First-principles data

| Formula | Symmetry | Theory | Remark | SrMg2Ag–SrIn2Ag mixing energy (P4/mmm endmembers as reference) [meV per atom] |
|---|---|---|---|---|
| AgInMgSr | I4/mmm | PBE | doubtful: it includes the strain energy of another functional's geometry | -23.28 |